Computed values

monoclinic (P21/c) ZrO2 with Sn on 3.12% of the cation sites and uncompensated vacancies on 3.12% of the O sites, stress-free, one quasi-random Zr31SnO62 cell
functional: DFT-HSE06
remark: not checked against measurements
shortest edge of the pseudocubic cell: 5.147 Å
middle edge of the pseudocubic cell: 5.181 Å
longest edge of the pseudocubic cell: 5.337 Å

HfO2 with the monoclinic P21/c structure and 3.12% cationic substitution by Ce, relaxed lattice parameters and positions (zero stress), one Hf31CeO64 SQS, no configurational averaging
functional: DFT-PBEsol
shortest edge of the pseudocubic cell: 5.112 Å
middle edge of the pseudocubic cell: 5.187 Å
longest edge of the pseudocubic cell: 5.283 Å

monoclinic (P21/c) ZrO2 with Ce on 6.25% of the cation sites, clamped to the polar phase's (111) plane at +1% biaxial strain, in its own lowest orientation, one quasi-random Zr30Ce2O64 cell
functional: DFT-r2SCAN
remark: not checked against measurements
shortest edge of the pseudocubic cell: 4.995 Å
middle edge of the pseudocubic cell: 5.143 Å
longest edge of the pseudocubic cell: 5.351 Å

monoclinic (P21/c) ZrO2 with Al on 3.12% of the cation sites, Ga on 3.12% of the cation sites and compensating vacancies on 1.56% of the O sites, stress-free, one quasi-random Zr30AlGaO63 cell
functional: DFT-r2SCAN
remark: not checked against measurements
shortest edge of the pseudocubic cell: 5.152 Å
middle edge of the pseudocubic cell: 5.179 Å
longest edge of the pseudocubic cell: 5.341 Å

antipolar orthorhombic (Pbca) HfO2 with Sr on 3.12% of the cation sites and compensating vacancies on 1.56% of the O sites, clamped to the polar phase's (111) plane at +3% biaxial strain, in its own lowest orientation, one quasi-random Hf31SrO63 cell
functional: DFT-PBEsol
remark: not checked against measurements
shortest edge of the pseudocubic cell: 5.088 Å
middle edge of the pseudocubic cell: 5.123 Å
longest edge of the pseudocubic cell: 5.296 Å

tetragonal (P42/nmc) HfO2 with Al on 12.5% of the cation sites and compensating vacancies on 3.12% of the O sites, with the dopants filling adjacent cation planes in turn, normal to the polar phase's c axis, stress-free, Hf28Al4O62 cell
functional: DFT-r2SCAN
remark: not checked against measurements; the tetragonal cell is distorted, and is tetragonal only on average
shortest edge of the pseudocubic cell: 5.027 Å
middle edge of the pseudocubic cell: 5.069 Å
longest edge of the pseudocubic cell: 5.212 Å

tetragonal (P42/nmc) ZrO2 with La on 6.25% of the cation sites and compensating vacancies on 1.56% of the O sites, with the dopants filling adjacent cation planes in turn, normal to the polar phase's c axis, stress-free, Zr30La2O63 cell
functional: r2SCAN+rVV10
remark: not checked against measurements
shortest edge of the pseudocubic cell: 5.119 Å
middle edge of the pseudocubic cell: 5.123 Å
longest edge of the pseudocubic cell: 5.206 Å

polar orthorhombic ZrO2 (space group 29) with a cation-site Si fraction of 6.25%, epitaxially strained to the (001) plane of the polar phase at -2% biaxial strain, in its own lowest-energy orientation, single Zr30Si2O64 SQS
functional: DFT-r2SCAN
remark: not checked against measurements
shortest edge of the pseudocubic cell: 4.958 Å
middle edge of the pseudocubic cell: 5.129 Å
longest edge of the pseudocubic cell: 5.222 Å

Pbcn-phase HfO2 supercell with substitutional doping of 6.25 Y per 100 cations and 3.12 F per 100 anions, relaxed lattice parameters and positions (zero stress), one Hf30Y2O62F2 SQS, no configurational averaging
functional: DFT-PBEsol
remark: not checked against measurements
shortest edge of the pseudocubic cell: 4.934 Å
middle edge of the pseudocubic cell: 5.216 Å
longest edge of the pseudocubic cell: 5.712 Å

antipolar orthorhombic (Pbca) ZrO2 with Y on 6.25% of the cation sites, Ce on 3.12% of the cation sites and compensating vacancies on 1.56% of the O sites, stress-free, one quasi-random Zr29Y2CeO63 cell
functional: DFT-PBEsol
shortest edge of the pseudocubic cell: 5.059 Å
middle edge of the pseudocubic cell: 5.118 Å
longest edge of the pseudocubic cell: 5.264 Å

m-Hf0.25Zr0.75O2 (space group P21/c) with uncompensated oxygen vacancies at 1.56% of oxygen sites, relaxed lattice parameters and positions (zero stress), one Zr24Hf8O63 SQS, no configurational averaging
functional: DFT-HSE06
remark: not checked against measurements
shortest edge of the pseudocubic cell: 5.144 Å
middle edge of the pseudocubic cell: 5.192 Å
longest edge of the pseudocubic cell: 5.313 Å

monoclinic (P21/c) ZrO2 with N on 6.25% of the anion sites and compensating vacancies on 3.12% of the O sites, stress-free, Zr32O58N4 cell
functional: DFT-PBEsol
remark: not checked against measurements
shortest edge of the pseudocubic cell: 5.151 Å
middle edge of the pseudocubic cell: 5.202 Å
longest edge of the pseudocubic cell: 5.310 Å

t-phase ZrO2 (space group P42/nmc) with 6.25 cation% Ge, epitaxially strained to the (111) plane of the polar phase at -1% biaxial strain, in its own lowest-energy orientation, single Zr30Ge2O64 SQS
functional: r2SCAN+rVV10
remark: not checked against measurements
shortest edge of the pseudocubic cell: 5.059 Å
middle edge of the pseudocubic cell: 5.064 Å
longest edge of the pseudocubic cell: 5.235 Å

polar orthorhombic HfO2 (space group Pca2₁), in-plane cell vectors of the polar phase's (101) plane scaled by -1% biaxial strain, own orientation of lowest energy
functional: r2SCAN+rVV10
remark: not checked against measurements
shortest edge of the pseudocubic cell: 4.968 Å
middle edge of the pseudocubic cell: 5.039 Å
longest edge of the pseudocubic cell: 5.229 Å

P42/nmc tetragonal HfO2, Nd on 6.25% of cation sites, compensating O vacancies on 1.56% of O sites, epitaxially strained to the (111) plane of the polar phase at -2% biaxial strain, in its own lowest-energy orientation, single Hf30Nd2O63 SQS
functional: DFT-PBEsol
remark: not checked against measurements; the tetragonal cell is distorted, and is tetragonal only on average
shortest edge of the pseudocubic cell: 5.075 Å
middle edge of the pseudocubic cell: 5.084 Å
longest edge of the pseudocubic cell: 5.149 Å

Al-doped monoclinic Hf0.5Zr0.5O2 (P21/c) with Al on 12.5% of cation sites and charge-compensating vacancies on 3.12% of O sites, epitaxially strained to the (001) plane of the polar phase at 0% biaxial strain, in its own lowest-energy orientation, single Hf14Zr14Al4O62 SQS
functional: DFT-PBEsol
remark: not checked against measurements
shortest edge of the pseudocubic cell: 4.995 Å
middle edge of the pseudocubic cell: 5.218 Å
longest edge of the pseudocubic cell: 5.232 Å

orthorhombic HfO2 (Pbcn, nonpolar) with cation substitution levels of 3.12% Gd and 3.12% Sc and a compensating O-site vacancy fraction of 1.56%, relaxed lattice parameters and positions (zero stress), one Hf30GdScO63 SQS, no configurational averaging
functional: DFT-PBEsol
remark: not checked against measurements
shortest edge of the pseudocubic cell: 4.948 Å
middle edge of the pseudocubic cell: 5.188 Å
longest edge of the pseudocubic cell: 5.644 Å

vacancy-compensated Sr-doped ZrO2 in the antipolar Pbca structure, 3.12% Sr on cation sites, 1.56% V_O on O sites, epitaxially strained to the (111) plane of the polar phase at +2% biaxial strain, in its own lowest-energy orientation, single Zr31SrO63 SQS
functional: DFT-r2SCAN
remark: not checked against measurements
shortest edge of the pseudocubic cell: 5.114 Å
middle edge of the pseudocubic cell: 5.160 Å
longest edge of the pseudocubic cell: 5.331 Å

P21/c HfO2 with 6.25% of the cations replaced by Y and 6.25% by Ta, relaxed lattice parameters and positions (zero stress), one Hf28Y2Ta2O64 SQS, no configurational averaging
functional: DFT-r2SCAN
remark: not checked against measurements
shortest edge of the pseudocubic cell: 5.124 Å
middle edge of the pseudocubic cell: 5.192 Å
longest edge of the pseudocubic cell: 5.303 Å

Y,Nb co-doped antipolar orthorhombic Pbca ZrO2 with 6.25% Y and 6.25% Nb on the cation sites, epitaxially strained to the (001) plane of the polar phase at 0% biaxial strain, in its own lowest-energy orientation, single Zr28Y2Nb2O64 SQS
functional: DFT-PBEsol
remark: not checked against measurements
shortest edge of the pseudocubic cell: 5.032 Å
middle edge of the pseudocubic cell: 5.059 Å
longest edge of the pseudocubic cell: 5.262 Å

Eu-doped monoclinic HfO2 (P21/c) with Eu on 12.5% of cation sites and charge-compensating vacancies on 3.12% of O sites, relaxed lattice parameters and positions (zero stress), one Hf28Eu4O62 SQS, no configurational averaging
functional: DFT (LDA)
remark: not checked against measurements
shortest edge of the pseudocubic cell: 5.108 Å
middle edge of the pseudocubic cell: 5.170 Å
longest edge of the pseudocubic cell: 5.255 Å

vacancy-compensated Gd-doped Pca2₁ Hf0.5Zr0.5O2, Gd on 6.25% of cation sites and vacancies on 1.56% of O sites, epitaxially strained to the (111) plane of the polar phase at -1% biaxial strain, in its own lowest-energy orientation, single Hf15Zr15Gd2O63 SQS
functional: DFT-PBEsol
remark: not checked against measurements
shortest edge of the pseudocubic cell: 5.038 Å
middle edge of the pseudocubic cell: 5.081 Å
longest edge of the pseudocubic cell: 5.230 Å

antipolar orthorhombic (Pbca) Hf0.5Zr0.5O2 with Al on 6.25% of the cation sites and compensating vacancies on 1.56% of the O sites, clamped to the polar phase's (111) plane at -1% biaxial strain, in its own lowest orientation, one quasi-random Hf15Zr15Al2O63 cell
functional: DFT (LDA)
remark: not checked against measurements
shortest edge of the pseudocubic cell: 4.932 Å
middle edge of the pseudocubic cell: 4.989 Å
longest edge of the pseudocubic cell: 5.149 Å

t-phase HfO2 (space group P42/nmc) with 6.25 cation% Si, epitaxially strained to the (001) plane of the polar phase at +2% biaxial strain, in its own lowest-energy orientation, single Hf30Si2O64 SQS
functional: DFT-PBEsol
remark: not checked against measurements; the tetragonal cell is distorted, and is tetragonal only on average
shortest edge of the pseudocubic cell: 5.004 Å
middle edge of the pseudocubic cell: 5.087 Å
longest edge of the pseudocubic cell: 5.370 Å

monoclinic (P21/c) ZrO2 with Lu on 6.25% of the cation sites and compensating vacancies on 1.56% of the O sites, clamped to the polar phase's (111) plane at +2% biaxial strain, in its own lowest orientation, one quasi-random Zr30Lu2O63 cell
functional: r2SCAN+rVV10
remark: not checked against measurements
shortest edge of the pseudocubic cell: 4.990 Å
middle edge of the pseudocubic cell: 5.145 Å
longest edge of the pseudocubic cell: 5.345 Å

6.25 cat.% Sn-doped tetragonal ZrO2 (P42/nmc) with 1.56% uncompensated O vacancies per O site, relaxed lattice parameters and positions (zero stress), one Zr30Sn2O63 SQS, no configurational averaging
functional: r2SCAN+rVV10
remark: not checked against measurements
shortest edge of the pseudocubic cell: 5.084 Å
middle edge of the pseudocubic cell: 5.085 Å
longest edge of the pseudocubic cell: 5.219 Å

Yb-doped monoclinic Hf0.5Zr0.5O2 (P21/c) with Yb on 12.5% of cation sites and charge-compensating vacancies on 3.12% of O sites, relaxed lattice parameters and positions (zero stress), one Hf14Zr14Yb4O62 SQS, no configurational averaging
functional: r2SCAN+rVV10
remark: not checked against measurements
shortest edge of the pseudocubic cell: 5.166 Å
middle edge of the pseudocubic cell: 5.203 Å
longest edge of the pseudocubic cell: 5.321 Å

ZrO2 in the tetragonal P42/nmc structure with Gd replacing 6.25% of the cations and F replacing 3.12% of the anions, relaxed lattice parameters and positions (zero stress), one Zr30Gd2O62F2 SQS, no configurational averaging
functional: DFT (LDA)
remark: not checked against measurements
shortest edge of the pseudocubic cell: 5.054 Å
middle edge of the pseudocubic cell: 5.065 Å
longest edge of the pseudocubic cell: 5.126 Å

t-phase ZrO2 (space group P42/nmc) with 18.8 cation% Ge, relaxed lattice parameters and positions (zero stress), one Zr26Ge6O64 SQS, no configurational averaging
functional: DFT-r2SCAN
remark: not checked against measurements
shortest edge of the pseudocubic cell: 5.028 Å
middle edge of the pseudocubic cell: 5.045 Å
longest edge of the pseudocubic cell: 5.274 Å

Pb-doped monoclinic Hf0.5Zr0.5O2 (P21/c) with Pb on 3.12% of cation sites and charge-compensating vacancies on 1.56% of O sites, relaxed lattice parameters and positions (zero stress), one Zr16Hf15PbO63 SQS, no configurational averaging
functional: DFT-r2SCAN
remark: not checked against measurements
shortest edge of the pseudocubic cell: 5.128 Å
middle edge of the pseudocubic cell: 5.227 Å
longest edge of the pseudocubic cell: 5.310 Å

Hf0.5Zr0.5O2 with the monoclinic P21/c structure and 6.25% cationic substitution by Ti, epitaxially strained to the (001) plane of the polar phase at +3% biaxial strain, in its own lowest-energy orientation, single Hf15Zr15Ti2O64 SQS
functional: DFT-r2SCAN
remark: not checked against measurements
shortest edge of the pseudocubic cell: 5.088 Å
middle edge of the pseudocubic cell: 5.181 Å
longest edge of the pseudocubic cell: 5.423 Å

P21/c-phase Hf0.5Zr0.5O2 with 6.25% of cation sites La, 6.25% of cation sites Ga and 3.12% of O sites vacant to compensate charge, relaxed lattice parameters and positions (zero stress), one Hf14Zr14La2Ga2O62 SQS, no configurational averaging
functional: DFT-PBEsol
remark: not checked against measurements
shortest edge of the pseudocubic cell: 5.134 Å
middle edge of the pseudocubic cell: 5.191 Å
longest edge of the pseudocubic cell: 5.296 Å